First-principles data

Compound  Case  Functional  Remark  a_iso(¹⁷O) [MHz]  ¹⁷O dipolar hyperfine coupling T (A∥ = a_iso + 2T) [MHz]  ¹⁷O quadrupole coupling constant [MHz]  Voronoi atomic spin population ρ [electrons]
monoclinic HfO₂  Sc–Cu defect pair (Sc_{Hf}–Cuᵢ), charge -1, spin 1/2, about C1 symmetry, nucleus: O with 1 Cu at 1.94 Å, 2 Hf at 2.09 to 2.13 Å and 1 Sc at 2.14 Å, 1.94 Å from the atom with the most spin  DD-PBE0 on HSE06 geometries  this charge is never the stable one  -24.4  -11.3  -2.20  0.068